Simulation summary

## Fd-3m ZnGa2O4(100) on P42/mnm FeGa3(001)
r2SCAN+rVV10 with HSE06 band edges results
band offset VBM(ZnGa2O4) − VBM(FeGa3): -3.26 eV
band offset CBM(ZnGa2O4) − CBM(FeGa3): 0.24 eV

## I41/a CaWO4(001) on I23 Bi12SiO20(100)
r2SCAN+rVV10 with HSE06 band edges results
band offset VBM(CaWO4) − VBM(Bi12SiO20): -0.90 eV

## F-43m SiGe(110)/P-4m2 Ga2AsP(100) [zincblende (110)] heterojunction, fit 3
r2SCAN+rVV10 with dielectric-dependent hybrid r2SCAN band edges results
remark: this method missed its lab check
band offset VBM(SiGe) − VBM(Ga2AsP): 0.52 eV
band offset CBM(SiGe) − CBM(Ga2AsP): -0.31 eV

## P-4m2 CdZnTe2(112) [zincblende (110)]/I-42d CdSnAs2(110) heterojunction, fit 2
hybrid DFT (HSE06) results
remark: not checked against measurements
band offset VBM(CdZnTe2) − VBM(CdSnAs2): -0.15 eV
band offset CBM(CdZnTe2) − CBM(CdSnAs2): 1.19 eV

## I-42d ZnSnAs2(110) on P-4m2 InGaP2(100) [zincblende (110)]
r2SCAN+rVV10 with dielectric-dependent hybrid r2SCAN band edges results
remark: not checked against measurements
band offset VBM(ZnSnAs2) − VBM(InGaP2): 0.51 eV
band offset CBM(ZnSnAs2) − CBM(InGaP2): -0.77 eV

## P3121 AlPO4(10-10)/Fm-3m HfO2(110) heterojunction
r2SCAN+rVV10 with HSE06 band edges results
band offset VBM(AlPO4) − VBM(HfO2): -2.06 eV
band offset CBM(AlPO4) − CBM(HfO2): 0.35 eV

## P-4m2 Si3Ge(112) [diamond structure (110)] on Fm-3m BaF2(110)
r2SCAN+rVV10 with HSE06 band edges results
band offset VBM(Si3Ge) − VBM(BaF2): 5.73 eV
band offset CBM(Si3Ge) − CBM(BaF2): -2.28 eV

## R-3m RbSmS2(10-14) on P21/c La2SiO5(010)
r2SCAN+rVV10 with HSE06 band edges results
remark: 4f levels left out
band offset VBM(RbSmS2) − VBM(La2SiO5): 2.02 eV
band offset CBM(RbSmS2) − CBM(La2SiO5): -1.13 eV

## C2/m As2Te3(100)/P63/mmc MoSe2(0001) heterojunction
r2SCAN+rVV10 with HSE06 band edges results
band offset VBM(As2Te3) − VBM(MoSe2): 0.48 eV
band offset CBM(As2Te3) − CBM(MoSe2): -0.25 eV

## P-421m BaTe3(100)/F-43m CdTe(111)B heterojunction
r2SCAN+rVV10 with HSE06 band edges results
band offset VBM(BaTe3) − VBM(CdTe): -0.30 eV
band offset CBM(BaTe3) − CBM(CdTe): -0.21 eV

## Fm-3m MnSe(100)/I4mm BaSrTi2O6(110) [perovskite (100)] heterojunction
r2SCAN+rVV10 with HSE06 band edges results
band offset VBM(MnSe) − VBM(BaSrTi2O6): 3.05 eV
band offset CBM(MnSe) − CBM(BaSrTi2O6): 1.94 eV

## Fm-3m SrO(100)/R-3 CaSnF6(11-20) heterojunction
r2SCAN+rVV10 with HSE06 band edges results
band offset VBM(SrO) − VBM(CaSnF6): 6.38 eV
band offset CBM(SrO) − CBM(CaSnF6): 3.19 eV